Ti₂AlC (P6₃/mmc, No. 194), cleavage fracture on (0001) planes, MAX-phase structure, cut between atomic planes 2.28 Å apart, with Ti outermost on one side and Al on the other; r²SCAN (remark: r2SCAN probably overstates the clean faces' magnetism); unrelaxed separation energy at an opening displacement of 0.15 Å 0.089 J/m²; unrelaxed separation energy at an opening displacement of 0.3 Å 0.313 J/m²; unrelaxed separation energy at an opening displacement of 0.45 Å 0.629 J/m²; unrelaxed separation energy at an opening displacement of 0.6 Å 0.999 J/m²; unrelaxed separation energy at an opening displacement of 0.8 Å 1.525 J/m²; unrelaxed separation energy at an opening displacement of 0.87 Å 1.712 J/m²
HfO₂ (hafnia) (P2₁/c, No. 14), cleavage fracture along a (-111) sheet of H_i defects, baddeleyite structure, axes a < b < c, β = 100°, 4.57 H per nm² or 2 per primitive cell of the plane, neutral cell, cut between atomic planes 0.67 Å apart, with O outermost on both sides; r²SCAN; unrelaxed separation energy at an opening displacement of 0.25 Å 0.362 J/m²; unrelaxed separation energy at an opening displacement of 0.39 Å 0.708 J/m²; unrelaxed separation energy at an opening displacement of 0.45 Å 0.861 J/m²; unrelaxed separation energy at an opening displacement of 0.65 Å 1.342 J/m²; unrelaxed separation energy at an opening displacement of 0.9 Å 1.837 J/m²; unrelaxed separation energy at an opening displacement of 1.4 Å 2.470 J/m²
CoAl (cobalt aluminide) (Pm-3m, No. 221), cleavage fracture on (211) planes, cut between atomic planes 1.15 Å apart, with Co and Al outermost on both sides; r²SCAN (remark: alternating moments, which are left out, would lower it); unrelaxed separation energy at an opening displacement of 0.15 Å 0.168 J/m²; unrelaxed separation energy at an opening displacement of 0.3 Å 0.573 J/m²; unrelaxed separation energy at an opening displacement of 0.45 Å 1.108 J/m²; unrelaxed separation energy at an opening displacement of 0.6 Å 1.693 J/m²; unrelaxed separation energy at an opening displacement of 0.8 Å 2.470 J/m²; unrelaxed separation energy at an opening displacement of 1.05 Å 3.343 J/m²
SrO (strontium oxide) (Fm-3m, No. 225), cleavage fracture on (210) planes, cut between atomic planes 1.15 Å apart, with Sr and O outermost on both sides; r²SCAN; unrelaxed separation energy at an opening displacement of 0.15 Å 0.057 J/m²; unrelaxed separation energy at an opening displacement of 0.3 Å 0.194 J/m²; unrelaxed separation energy at an opening displacement of 0.45 Å 0.376 J/m²; unrelaxed separation energy at an opening displacement of 0.6 Å 0.576 J/m²; unrelaxed separation energy at an opening displacement of 0.8 Å 0.846 J/m²; unrelaxed separation energy at an opening displacement of 1.05 Å 1.159 J/m²
TiN (titanium nitride) (Fm-3m, No. 225), (100) cleavage through a layer of substitutional Cl on N sites, 2.79 Cl per nm² or 1 per 4 primitive cells of the plane, neutral cell, cut between atomic planes 2.12 Å apart, with Ti and N outermost on both sides; r²SCAN; unrelaxed separation energy at an opening displacement of 2.2 Å 2.685 J/m²; energy per unit area to pull the two halves far apart without relaxation 2.983 J/m²
CoSi₂ (cobalt disilicide) (Fm-3m, No. 225), (111) cleavage through a layer of substitutional Ta on Co sites, fluorite-type structure, 2.05 Ta per nm² or 1 per 4 primitive cells of the plane, neutral cell, cut between atomic planes 1.53 Å apart, with Si outermost on both sides; r²SCAN; energy per unit area to pull the two halves far apart without relaxation 3.331 J/m²
Ir (iridium) (Fm-3m, No. 225), (111) cleavage through a layer of substitutional Pb on Ir sites, 3.91 Pb per nm² or 1 per 4 primitive cells of the plane, neutral cell, cut between atomic planes 2.22 Å apart; r²SCAN; unrelaxed separation energy at an opening displacement of 0.25 Å 0.434 J/m²; unrelaxed separation energy at an opening displacement of 0.45 Å 1.060 J/m²; unrelaxed separation energy at an opening displacement of 0.65 Å 1.685 J/m²; unrelaxed separation energy at an opening displacement of 0.9 Å 2.343 J/m²; unrelaxed separation energy at an opening displacement of 1.4 Å 3.196 J/m²; unrelaxed separation energy at an opening displacement of 2.2 Å 3.752 J/m²
IrAl₃ (P6₃/mmc, No. 194), cleavage fracture on (0001) planes, Na3As-type structure, cut between atomic planes 1.24 Å apart, with Al outermost on both sides; r²SCAN (remark: r2SCAN probably overstates the clean faces' magnetism); unrelaxed separation energy at an opening displacement of 1.05 Å 2.014 J/m²; unrelaxed separation energy at an opening displacement of 1.4 Å 2.483 J/m²; unrelaxed separation energy at an opening displacement of 1.9 Å 2.844 J/m²; unrelaxed separation energy at an opening displacement of 2.6 Å 3.053 J/m²; unrelaxed separation energy at an opening displacement of 3.6 Å 3.181 J/m²; energy per unit area to pull the two halves far apart without relaxation 3.206 J/m²
MoSi2 (I4/mmm), cleavage through a sheet of W on Mo sites in the (001) plane, C11b structure, 2.44 W per nm² or 1 per 4 primitive cells of the plane, neutral cell, cut between atomic planes 1.33 Å apart, with Si outermost on both sides; r²SCAN; unrelaxed separation energy at an opening displacement of 2.2 Å 4.733 J/m²; energy per unit area to pull the two halves far apart without relaxation 5.088 J/m²
Rh (rhodium metal) (Fm-3m, No. 225), (111) cleavage through a layer of substitutional Ca on Rh sites, 4.0 Ca per nm² or 1 per 4 primitive cells of the plane, neutral cell, cut between atomic planes 2.19 Å apart; r²SCAN (remark: r2SCAN probably overstates the clean faces' magnetism); unrelaxed separation energy at an opening displacement of 0.25 Å 0.353 J/m²; unrelaxed separation energy at an opening displacement of 0.45 Å 0.891 J/m²; unrelaxed separation energy at an opening displacement of 0.5 Å 1.035 J/m²; unrelaxed separation energy at an opening displacement of 0.65 Å 1.460 J/m²; unrelaxed separation energy at an opening displacement of 0.9 Å 2.103 J/m²; unrelaxed separation energy at an opening displacement of 1.4 Å 3.030 J/m²